Computed values

TaP (space group P$\bar{6}$m2); PET-MAD-S 1.6 (machine-learned potential); lowest optical phonon at the zone centre (negative if imaginary): 345.3 cm⁻¹
InGaSe$_{2}$, freestanding sheet; PET-OMat-S (machine-learned potential); lowest optical phonon at the zone centre (negative if imaginary): 41.43 cm⁻¹
MgPb (space group P4/mmm), biaxial ε$_{∥}$ = +3.6%, (001) plane; SevenNet-0 (machine-learned potential) (remark: doubtful: it relaxed to a cell whose proportions differ from the given one's by over 8%); lowest optical phonon at the zone centre (negative if imaginary): 115.4 cm⁻¹
AlSiGeNbO$_{8}$ (space group I$\bar{4}$m2); MACE-MPA-0 (machine-learned potential); lowest optical phonon at the zone centre (negative if imaginary): 61.09 cm⁻¹
Ga$_{3}$Al$_{2}$P$_{3}$As$_{2}$ (space group R3m); GFN1-xTB (tight binding); lowest optical phonon at the zone centre (negative if imaginary): 43.07 cm⁻¹
Si3As4 (space group P31c), -3.6% biaxial strain in the (0001) plane; GGA-PBEsol; lowest optical phonon at the zone centre (negative if imaginary): 42.35 cm⁻¹
In$_{3}$GaTe$_{4}$ (space group Cmmm); PET-MAD-S 1.6 (machine-learned potential); lowest optical phonon at the zone centre (negative if imaginary): 34.12 cm⁻¹
GaAlPSb (space group P3m1); GGA-PBEsol; lowest optical phonon at the zone centre (negative if imaginary): 50.58 cm⁻¹
ZnTe (space group P6422); MACE-MPA-0 (machine-learned potential); lowest optical phonon at the zone centre (negative if imaginary): 45.05 cm⁻¹
P (space group Cmce); LDA; lowest optical phonon at the zone centre (negative if imaginary): 89.19 cm⁻¹
CdI2-type PtSe$_{2}$, biaxial ε$_{∥}$ = +0.8%, (0001) plane; optB88-vdW (remark: doubtful: it relaxed to a cell whose proportions differ from the given one's by over 8%); lowest optical phonon at the zone centre (negative if imaginary): 159.1 cm⁻¹
C, sheet, +1.5% uniaxial strain along a shortest lattice vector; PET-MAD-S 1.6 (machine-learned potential); lowest optical phonon at the zone centre (negative if imaginary): 815.9 cm⁻¹
WMoS$_{2}$Te$_{2}$ (space group P$\bar{6}$m2); LDA; lowest optical phonon at the zone centre (negative if imaginary): 27.50 cm⁻¹
HfWSi$_{4}$ (space group Amm2); PET-OMat-S (machine-learned potential); lowest optical phonon at the zone centre (negative if imaginary): 47.45 cm⁻¹
Hf$_{2}$ZrS$_{6}$ (space group C2/m), biaxial ε$_{∥}$ = -3%, (001) plane; PET-OMat-S+D3(BJ) (machine-learned potential); lowest optical phonon at the zone centre (negative if imaginary): 56.72 cm⁻¹
AgCu$_{2}$Sn (space group P4/mmm); GGA-PBE; lowest optical phonon at the zone centre (negative if imaginary): 41.65 cm⁻¹
InAlO$_{3}$ (space group C2/m); MACE-MPA-0 (machine-learned potential); lowest optical phonon at the zone centre (negative if imaginary): -30.49 cm⁻¹
ScInN$_{2}$ (space group P4/mmm), +1.5% [001] uniaxial strain; PET-OMat-S+D3(BJ) (machine-learned potential); lowest optical phonon at the zone centre (negative if imaginary): 155.9 cm⁻¹
ordered PbHgSe₀.₅S₀.₅Te (space group Pmm2); SevenNet-0 (machine-learned potential); lowest optical phonon at the zone centre (negative if imaginary): 10.35 cm⁻¹
CdHg4S5 (space group R3m); PET-MAD-S 1.6 (machine-learned potential); lowest optical phonon at the zone centre (negative if imaginary): 16.69 cm⁻¹
HgZnSe$_{2}$ (space group P3m1); MACE-MPA-0+D3(BJ) (machine-learned potential); lowest optical phonon at the zone centre (negative if imaginary): 11.06 cm⁻¹
GeSi$_{3}$ (space group P$\bar{4}$m2), biaxial ε$_{∥}$ = +1.2%, (100) plane; r²SCAN; lowest optical phonon at the zone centre (negative if imaginary): 135.9 cm⁻¹
ZrPtNiSi2 (space group I-4m2); MACE-MPA-0 (machine-learned potential); lowest optical phonon at the zone centre (negative if imaginary): 99.37 cm⁻¹
HfTaSi$_{3}$Ge (space group Cm); PET-OMat-S (machine-learned potential); lowest optical phonon at the zone centre (negative if imaginary): 61.26 cm⁻¹